At the the study of doping limits (r2SCAN, against HSE06's band edges) level, ZnBeSe2 in No. 31 shows an n-type doping limit below the conduction band minimum of 1.01 eV.
At the r²SCAN level, Cu13Ge2 in No. 2 shows a D_calc of 8.99 g/cm3, an energy relative to the most stable decomposition products of 23 meV atom⁻¹, an E_coh of 3.87 eV per atom and an electronic density of states at the Fermi level N(EF) of 0.26 per eV per atom.
At the r²SCAN level, the (2-1-13) surface of La7YZr6N14 in R-3 shows a surface energy per unit area of 1.24 J/m^2.
At the r2SCAN+rVV10 level, (H3O)CdCl2F in P-3m1 shows an E_form of -1.37 eV per atom.
According to r²SCAN, nitrogen at an interstitial site (N(i)) in Hf5PdGe2 in No. 63 has a N binding energy (one added atom) of 4.09 eV, a relaxation volume of one N interstitial of -2.4 Å^3 and a change in total magnetic moment of the cell on adding one N atom of 0.00 μ_B.
At the r²SCAN level, the (10-14) surface plane of ZnAl4 in No. 166 shows a surface energy per unit area of 0.94 J/m^2.
According to r2SCAN+D4, Ga2CrTe3 in No. 160 has an E_form of -0.26 eV per atom.
At the HSE level, TlLaW2O8 in I-4 shows a theoretical E_gap of 3.63 eV.
At the r2SCAN+rVV10 level, half-Heusler LiCdP in F-43m shows a magnetization M of 0.00 μ_B/atom.
At the r2SCAN+rVV10 level, Ta28AgTe4Se4 in P-42m shows a modulus of rigidity (G) of 35 GPa and a modulus of elasticity in tension of 95 GPa.
At the r2SCAN, with faces that a learned potential relaxed and DFT didn't level, K4Mg25 in No. 217 (face: (1 0 0)) shows an energy of formation of a 5 nm nanocrystal based on surface slabs optimised with an ML potential instead of DFT of 0.256 eV per atom.
According to r²SCAN, SiC in No. 186 has an incompressibility of 221 GPa. Measurements on SiC (phase not stated) find a bulk modulus of 213 GPa (ceramic).
According to r2SCAN+rVV10, In19Se18 in No. 164 has an atomic volume of 31.6 A^3/atom.
According to r²SCAN, AgGaSiS4 in No. 82 has a magnetization M of 0.00 μ_B/atom.
According to r²SCAN, the (10-1) surface plane of GaAlO3 in No. 13 has a surface energy per unit area of 1.50 J/m^2.
According to r2SCAN+rVV10, CsTi28B32O8N8 in R-3m has a D_calc of 4.39 g/cm3, an energy relative to the most stable decomposition products of 27 meV atom⁻¹, an E_coh of 6.86 eV per atom and an electronic density of states at the Fermi level N(EF) of 0.16 per eV per atom.
At the r²SCAN level, KSn2I4Br in No. 14 shows a D_calc of 4.47 g/cm3, an energy relative to the most stable decomposition products of 24 meV atom⁻¹ and an E_coh of 2.59 eV per atom.
At the DD-RSH-CAM with spin-orbit coupling level, chalcopyrite BeSiAs2 shows a theoretical E_gap of 1.57 eV.
At the r²SCAN level, Bi11MnO11(SO3)6F in No. 1 shows a D_calc of 7.42 g/cm3, an energy relative to the most stable decomposition products of 105 meV atom⁻¹ and an E_coh of 4.07 eV per atom.
According to r2SCANh, AgSc31Se32S16 in No. 2 has an E_form of -2.02 eV per atom.
According to r²SCAN, ErNi2B2 in No. 15 has a D_calc of 8.66 g/cm3, an energy relative to the most stable decomposition products of -17 meV atom⁻¹ and an electronic density of states at the Fermi level N(EF) of 0.45 per eV per atom.
At the r2SCAN+U level, Sr2LaCuNi2Te2O12 in No. 4 shows an E_form of -1.97 eV per atom.
According to r²SCAN, HfCd in No. 164 has an E_form of -0.03 eV per atom.
According to r2SCAN+rVV10, Na2TeO2F4 in P42/mnm has an incompressibility of 45 GPa.
At the r²SCAN level, Zn7CoSe8 in F-43m shows an incompressibility of 65 GPa.
At the r2SCAN+rVV10 level, ZnSn(BO3)2 in No. 148 shows an electron density-of-states effective mass of 0.56 m_0, a valence-band DOS effective mass of 6.44 m_0, a closest approach in energy of the next band to the lowest conduction band in the vicinity of the CBM of 3.05 eV, an effective electron mass mn* in the direction of lowest mass of 0.45 m_0, a largest principal value of the conduction-band effective mass tensor of 0.93 m_0 and a splitting between the spin-up and spin-down conduction band minima of 0.00 eV.
According to HSE, HfZrO4 in P-1 has a theoretical Eg^dir of 5.44 eV and a theoretical electronic band gap Eg with SOC included of 5.38 eV.
According to r2SCAN+rVV10, KBaHgS2F in No. 59 has a magnetization M of 0.00 μ_B/atom.
According to spin-polarised G₀W₀@HSE06, Al3MoO6 in No. 146 (start: HSE06) has a HSE06+G0W0 offset of the lowest empty d level above the conduction band minimum of 0.00 eV.
At the r2SCAN+rVV10 level, TiSi6(BH4)4F24 in C2 shows a D_calc of 1.96 g/cm3, an energy relative to the most stable decomposition products of 28 meV atom⁻¹ and an E_coh of 4.33 eV per atom.
According to r²SCAN, the (111) surface of Co2RhPt in P4/mmm has an energy of oxygen adsorption with the regularized-restored SCAN (r²SCAN) functional of 0.01 eV.
At the r2SCANh level, Ni4In2RhRuO12 in R3 shows an E_form of -1.32 eV per atom.